Computed values

Within r2SCAN+rVV10, monoclinic Au4 Bi5 Mg1 (No. 12) is found to have a ratio of absorption cross-section to particle volume for a small sphere suspended in water at wavelengths of 400 to 700 nm of 12 μm²/μm³ and a ratio of absorption cross-section to particle volume for a small sphere suspended in water at wavelengths of 700 to 1350 nm of 3.4 μm²/μm³.